According to HSE06 hybrid DFT, Mg4YCu [Cmmm] has a density of states within about 0.4 eV of the Fermi level of 0.451 states/eV per atom. At the r2SCAN+rVV10 level, germanium incorporated on the silicon sublattice (4-fold site) in La$_{2}$Au$_{4}$GaSi$_{3}$ [P-4m2] (1 in 12) shows a density of states within about 0.4 eV of the Fermi level of 0.335 states/eV per atom. At the r2SCAN meta-GGA level, V2W3CN4 [P3m1] shows a density of states within about 0.4 eV of the Fermi level of 0.378 states/eV per atom. At the DFT-LDA level, a neutral Ga-on-Ni antisite in Ca3Ni2Ga3 [P-1] (32-atom cell) shows a density of states within about 0.4 eV of the Fermi level of 0.536 states/eV per atom.